When hexagonal Fe6HfSi6 [#191] is calculated with r²SCAN, the logarithmic volume derivative of the magnetic moment is 1.17 and the inverse volume compressibility is 168 GPa.
When WCrPt6 [P4/mmm] is calculated with r²SCAN, the logarithmic volume derivative of the magnetic moment is 0.06 and the inverse volume compressibility is 256 GPa.